First-principles data

Calculations on an O atom (bonded to 1 In and 2 Ga; 3.02 Å from the defect) at an O vacancy with one H 2.9 Å away (charge -1; as H on metal; the missing O was bonded to 2 In, 1 Ga and 1 Zn; the metals nearest to the vacant site are In at 1.4 Å, Ga at 1.7 Å, In at 2.5 Å, Zn at 2.5 Å and In at 3.6 Å) in a-InGaZnO (In:Ga:Zn = 3:1:1) with LAK on r2SCAN geometries (remark: such values missed their lab check; a learned potential made the glass; metals trap two of the electrons, and in HSE06 such forms are almost never as stable as charge +1) yield a ¹⁷O quadrupole coupling constant (C_Q) of 4.64 MHz. Calculations on diffusion of interstitial S in tetragonal niobium trialuminide (space group I4/mmm, no. 139) with r2SCAN (remark: not checked against measurements; reaching this path from the most stable site may cost more) yield a classical (001) in-plane migration barrier (no ZPE) of 1.04 eV and a migration energy Em within the (001) plane including zero-point energy of 1.02 eV. With LAK on r2SCAN geometries, we obtain for an In atom (bonded to 6 O at 2.09 to 2.56 Å) in amorphous In-Ga-Zn oxide (In:Ga:Zn = 10:1:1) (defect-free, quenched sample 7) (remark: such values missed their lab check, which had only other elements; a learned potential made the glass) a ¹¹⁵In NMR quadrupolar coupling parameter C_Q of 182 MHz. Calculations on a Ga atom (bonded to 4 O; 3.86 Å from the defect) at interstitial H (charge +1; as a hydroxyl; nearest metals Zn at 2.4 Å, Ga at 2.5 Å, In at 2.7 Å, In at 2.7 Å and In at 3.0 Å) in a-InGaZnO (In:Ga:Zn = 5:1:6) with LAK on r2SCAN geometries (remark: such values missed their lab check; a learned potential made the glass; includes a lasting rearrangement of the glass) yield a C_Q (e²qQ/h) of ⁷¹Ga of 19.9 MHz. Calculations on an In atom (bonded to 6 O; 3.68 Å from the defect) at an O vacancy (charge 0; the missing O was bonded to 4 In; nearest metals In at 2.0 Å, In at 2.0 Å, In at 2.5 Å, In at 2.6 Å and In at 3.3 Å) in a-InZnO (In:Zn = 2:1) with r2SCAN (remark: not checked against measurements; a learned potential made the glass; it may ionize in a larger cell; includes a lasting rearrangement of the glass; with the core hole its sign may differ) yield an initial-state chemical shift of the In 1s binding energy from its mean in the defect-free film of 0.19 eV and a change in the atom's initial-state In 1s binding energy on introducing the defect of 0.26 eV. Calculations on an O atom (bonded to 3 Ga at 1.82 to 1.96 Å) (the lower in coupling of 2 such) in a-InGaO (In:Ga = 1:5) (defect-free, quenched sample 5) with LAK on r2SCAN geometries (remark: such values missed their lab check; a learned potential made the glass) yield a ¹⁷O quadrupole coupling constant (C_Q) of 3.96 MHz. Calculations on an O atom (bonded to 2 Si of the surface) of reacted N2O (split into N2 (with no bond to the surface) and O (on Si)) on chlorine-passivated Si0.5Ge0.5(100)-2×1 surface (one Cl on each dimer atom) (coverage 0.82 per nm²) with HSE06 ΔSCF on r2SCAN+rVV10 geometries (remark: one random arrangement of the alloy; other products may be lower) yield an O 1s BE (vs. E_vac of the adsorbate-free surface, one-point calibration to experiment) of 537.12 eV. Calculations on an In atom (neighbours O at 1.98, 2.05 and 2.06 Å; nearest metal Ga at 3.29 Å; 2.38 Å from the defect) at an O vacancy (charge +2; the missing O was bonded to 2 In and 2 Zn; nearest metals In at 2.4 Å, In at 2.4 Å, Zn at 2.6 Å, Zn at 3.4 Å and Zn at 3.5 Å) in a-InGaZnO (In:Ga:Zn = 2:1:3) with LAK on r2SCAN geometries (remark: such values missed their lab check, which had only other elements; a learned potential made the glass) yield a ¹¹⁵In NMR quadrupolar coupling parameter C_Q of 625 MHz and a η (EFG) of 0.44.